compound & space group & system & method & remark & ²⁵Mg quadrupolar coupling constant C$_{Q}$ [MHz] & local spin population from Voronoi analysis [electrons] \\
\hline
MgO & Fm-3m & Ga on Mg's site next to interstitial H, charge -1, spin 1/2, about C3v symmetry, nucleus: Mg with 1 H at 1.84 Å and 6 O at 2.11 to 2.25 Å, 2.88 Å from the atom with the most spin, mean of 3 alike & DD-PBE0 on HSE06 geometries & this charge is never the stable one & -3.39 & 0.004 \\